compound & case & theory & remark & ground-state Al partial charge from intrinsic atomic orbitals [e] \\
\hline
non-crystalline Al$_{2}$O$_{3}$ on top of a single MoS$_{2}$ monolayer & Al atom (bonded to 3 O at 1.68 to 1.92 Å and 1 F at 1.77 Å; bonded to the added F; 2.5 Å into the amorphous Al2O3 from the interface) at an O dangling bond (backed by two Al) with F in place of the O (charge 0; 2.0 Å into the amorphous Al2O3 from the interface) in a stack & HSE06 on HSE06+D3(BJ) geometries & one small model of the interface & 1.42 \\